formula  case  functional  remark  initial-state In 1s binding-energy shift (relative to its element's mean in the defect-free film) [eV]  initial-state In 1s binding-energy shift (relative to the same atom without the defect) [eV]
amorphous In2O3 (a-In2O3)  In atom (bonded to 4 O; to 5 O without the defect; 3.07 Å from the defect) at interstitial H (charge -1; as a hydroxyl; nearest metals In at 2.5 Å, In at 2.7 Å, In at 2.9 Å, In at 2.9 Å and In at 3.1 Å)  DFT (r2SCAN)  not checked against measurements; a learned potential made the glass; the structure isn't a minimum in HSE06; it may ionize in a larger cell; metals trap two of the electrons, and in HSE06 such forms are almost never as stable as charge +1; without the cell's charged background, about 0.2 eV higher per unit of positive charge; with the core hole its sign may differ  0.29  0.42